Simulation summary

CrSrF$_4$ (C2/c, #15) by r2SCAN+U → modulus of the chromium nuclear quadrupole coupling e²Qq/h 7.21 MHz, highest Cr NQR frequency 3.80 MHz
Zn2MnPuO6 (C2/c) by r2SCAN+U → 5f orbital population per Pu atom (occupied states) 4.7, occupied Pu 5f band center relative to the valence band maximum -1.97 eV, 2p orbital population per O atom (occupied states) 5.0, occupied O 2p band center relative to the valence band maximum -3.30 eV
SnAl$_4$Se$_7$ (Pc, #7) by r2SCAN+rVV10 → hole effective mass along a 2.0 m0, b-axis hole mass m$_h$,b 2.6 m0, out-of-plane hole effective mass (⊥ ab) 2.9 m0
Ba2MnO4 (Pnma) by r2SCAN+U → single-crystal elastic constant C44 17.8 GPa, single-crystal elastic constant C55 29.3 GPa, single-crystal elastic constant C66 15.4 GPa
FeZnSi$_4$O$_{10}$ (P4/ncc, #130) by r2SCAN+U → first-neighbor distance r(Si–O) 1.61 angstrom, first-neighbor distance r(Fe–O) 2.06 angstrom, first-neighbor distance r(Zn–O) 2.08 angstrom
Zn$_8$Ir$_4$La (I4/mmm, #139) by DFT (r2SCAN) → bare Drude plasma energy 4.55 eV, minimum Drude plasma frequency over polarization directions 3.64 eV, lowest plasmon energy 13.55 eV, plasmonic quality factor −ε$_1$/ε$_2$ at 633 nm 0.51, solar absorptance of an opaque sample 38 %, light transmittance τ$_v$ of a 10 nm layer 42 %
Zn$_2$CuHf (Cmcm, #63) by DFT (r2SCAN) → reflectance at 450 nm 43 %, reflectance at 550 nm 49 %, reflectance at 633 nm 54 %, reflectance at 650 nm 55 %
ScGaCr2O6 (R3) by r2SCAN+U → first-neighbor distance r(Ga–O) 1.94 angstrom, first-neighbor distance r(Cr–O) 1.97 angstrom, first-neighbor distance r(Sc–O) 2.03 angstrom